Formula & Symmetry & Method & Remark & Highest-frequency Γ mode without LO–TO splitting [1/cm] \\
\hline
monoclinic SnSi(PO₄)₂ & C2/m & r2SCAN & has imaginary modes; without LO-TO splitting & 1210 \\
MgCd2ZnTe4 & I-4 & r2SCAN+rVV10 & without LO-TO splitting & 262 \\
monoclinic YScGe₂O₇ & C2 & r2SCAN & without LO-TO splitting & 914 \\
CaTiTeO6 & P312 & r2SCAN & without LO-TO splitting & 695 \\
cubic MgZnCo₄S₈ & F4̄3m & r2SCAN & without LO-TO splitting & 429 \\
monoclinic nickel cobalt pyrophosphate (NiCoP₂O₇) & C2 & r2SCAN+U & without LO-TO splitting & 1147 \\
trigonal CaAl₂C₂ & P3̄m1 & r2SCAN & without LO-TO splitting & 596 \\
monoclinic Sr₂YWO₆ & C2/m & r2SCAN+U & without LO-TO splitting & 808 \\
rhombohedral Ag₆SbAsS₆ & R3 & r2SCAN & without LO-TO splitting & 359 \\
tetragonal Cs₂MoBrCl₅ & I4mm & r2SCAN+U+rVV10 & without LO-TO splitting & 324 \\
Ba4P2O & I4/mmm & r2SCAN+rVV10 & has imaginary modes; without LO-TO splitting & 272 \\
triclinic Hg(HF)₂(AsF₆)₂ & P1̄ & r2SCAN+rVV10 & without LO-TO splitting & 3341 \\